Calculated properties

Q: What does r2SCAN+rVV10 give for Pd5PtGe3 (Amm2, #38) (remark: doubtful: it includes the strain energy of another functional's geometry)?
A: The mixing energy relative to Pt2Ge and Pd2Ge in the P-62m structure is -21.40 meV atom⁻¹.